Computed values

formula & space group & case & method & remark & theoretical electronic band gap [eV] \\
\hline
U3ReO12 & Im-3m & +1.5% biaxial strain in the (110) plane & HSE06 hybrid DFT & doubtful & 0.48 \\
NbPt6Sn & P4/mmm & - & TM & - & 0.00 \\